Calculated properties

- Sr2AgAuO4 (C2/m): r²SCAN me* 1.26 m_0
- Cs2Rb2AuIBr2 (Cmmm): r²SCAN (remark: doubtful) me* 1.09 m_0
- ScYTl2Te3S (Pm): r²SCAN (remark: doubtful) me* 0.97 m_0
- Sr2YInAg2Se6 (Cm): r²SCAN (remark: doubtful: this method may have relaxed the cell to another structure than the given one) me* 0.20 m_0